Calculated properties

1. SiAs2, sheet: HSE06 electron affinity 3.7 eV